First-principles data

silicon dangling bond back-bonded to three silicon atoms near the interface of HfSiO4 with Si(001), 0.5 Å into the Si from interface 2, the lower (001) face of Si against HfSiO4, total charge 0, reaction: Si-H + H2O → Si-OH + H2 by r²SCAN+rVV10 (remark: one path at one site in one model; not checked against measurements) -> IS energy vs. isolated neutral passivated site + H2O(g) -0.38 eV, transition-state energy relative to the isolated neutral passivated site and gas-phase H2O 0.93 eV, final-state energy relative to the isolated neutral passivated site and gas-phase H2O -0.79 eV